Computed values

Compound; Space group; Functional; Result
tetragonal In2PdZr; P4/mmm; vdW-DF3-opt1; volume 19.3 Å³/atom
orthorhombic AsIn3P2; C222; GFN1-xTB (tight binding); volume 27.0 Å³/atom
trigonal Co2Ge2Zn; P-3m1; HSE06; calculated band gap 0.00 eV
hexagonal AgSb2Ti6; P-62m; HISS+SOC; density of states within about 0.2 eV of the Fermi level 0.583 states/eV per atom